DFT results

| formula | space group | case | functional | remark | result | measured |
|---|---|---|---|---|---|---|
| cubic gadolinia | - | vanadium incorporated on the Gd sublattice (site 2 of 2), 1 of 16 replaced | HSE | doubtful | theoretical largest gap near EF 3.594 eV | undoped Gd2O3 (Ia-3): band gap 5.3 eV (approximate) |
| La2InGe | Amm2, orthorhombic | (010) surface plane, 13.9 Å thick film | r²SCAN | - | D(E) averaged from about 0.2 eV below to about 0.2 eV above EF 0.974 states/eV per atom | - |